cubic AsGa, O(As), charge state +1 / HSE06 (partly with r2SCAN force constants) + T-matrix (remark: not checked against measurements; the defect's scattering is probably a little low; a charged defect's resonance can depend on the cell's size) / first (lowest) phonon-scattering resonance frequency, from phase shifts, whether sharp or broad 3.6 THz
amorphous multicomponent oxide with In, Ga and Zn cations in a mole ratio of 2:1:2, Ga atom (neighbours O at 1.90, 1.91, 1.93, 1.94 and 2.04 Å; nearest metal Zn at 3.06 Å), no defects, quench #7 / LAK ΔSCF on r2SCAN geometries (remark: not checked against measurements; a learned potential made the glass) / gallium 2p core-level binding energy minus its mean value in the film without defects -0.37 eV